Calculated properties

(110) CHfNTi surface (space group P4/mmm, no. 123), 6.8 Å thick layer by PBE → surface energy γ 1.3 J m⁻²
Cd2HgSeTe2 (space group Imm2, no. 44) by PET-MAD-S 1.6+D3(BJ) (machine-learned potential) → lowest Γ-point phonon frequency excluding acoustic modes (imaginary reported as negative) 15.53 cm-1